Formula, System, Theory, Remark, Result
O vacancy with added NH near the interface of amorphous HfO2 on amorphous In2O3, "in the amorphous HfO2, 2.0 Å away from interface 1", r2SCAN meta-GGA, one site in one model; a lower structure may be missing; not checked against measurements, "binding energy of NH relative to the free radical (Fermi energy at the a-In2O3 conduction-band minimum, positive if favourable) 2.63 eV"
O vacancy with added NH near the interface of amorphous Al2O3 on amorphous InGaZnO4, "in the amorphous Al2O3, 0.4 Å away from interface 2", HSE06 hybrid DFT, one site in one model; includes a wider rearrangement of the stack; an unsure charge correction; a lower structure may be missing; the passivant doesn't stay bonded at the defect; not checked against measurements, "binding energy (positive if bound) relative to a free NH radical, charge +2 before and after 1.56 eV; energy gain upon attaching a gas-phase NH radical (E_F − E_VBM = 0 in amorphous InGaZnO4) 5.59 eV; E_bind relative to a free NH radical (E_F = E_V + E_g/2 in amorphous InGaZnO4, positive if exothermic) 2.96 eV"
V_O–NH complex near the a-SiO2/a-InGaZnO4 interface (model 2), "in the amorphous SiO2, 5.7 Å away from interface 1", HSE06 hybrid DFT, one site in one model; not checked against measurements, "binding energy (positive if bound) relative to a free NH radical, charge 0 before and after 5.83 eV; energy gain upon attaching a gas-phase NH radical (E_F − E_VBM = 0 in amorphous InGaZnO4) 2.54 eV; E_bind relative to a free NH radical (E_F = E_V + E_g/2 in amorphous InGaZnO4, positive if exothermic) 5.17 eV; binding energy of NH relative to the free radical (Fermi energy at the a-InGaZnO4 conduction-band minimum, positive if favourable) 5.83 eV"
an O vacancy with added NH near the interface of amorphous HfO2 on amorphous In3GaZn2O8, 0.5 Å into the amorphous In3GaZn2O8 from interface 1, HISS, one site in one model; not checked against measurements, "binding energy (positive if bound) relative to a free NH radical, charge 0 before and after 4.73 eV; binding energy of NH relative to the free radical (Fermi energy at the a-In3GaZn2O8 conduction-band minimum, positive if favourable) 4.73 eV"
O vacancy with added NH near the interface of amorphous Al2O3 on amorphous In3GaZn2O8, "in the amorphous In3GaZn2O8, 0.4 Å away from interface 1", r2SCAN meta-GGA, one site in one model; a lower structure may be missing; not checked against measurements, "binding energy (positive if bound) relative to a free NH radical, charge +2 before and after 1.86 eV; binding energy of NH relative to the free radical (Fermi energy at the a-In3GaZn2O8 conduction-band minimum, positive if favourable) 3.16 eV"
O vacancy with added NH near the interface of amorphous HfO2 on amorphous InGaZn4O7, "in the amorphous HfO2, 0.2 Å away from interface 1", r2SCAN meta-GGA, one site in one model; not checked against measurements, "binding energy (positive if bound) relative to a free NH radical, charge 0 before and after 6.40 eV"
O vacancy with added NH near the interface of amorphous Al2O3 on amorphous InGa3Zn2O8, "in the amorphous InGa3Zn2O8, 0.3 Å away from interface 1", r2SCAN meta-GGA, one site in one model; includes a wider rearrangement of the stack; a lower structure may be missing; the passivant doesn't stay bonded at the defect; not checked against measurements, energy gain upon attaching a gas-phase NH radical (E_F − E_VBM = 0 in amorphous InGa3Zn2O8) 1.26 eV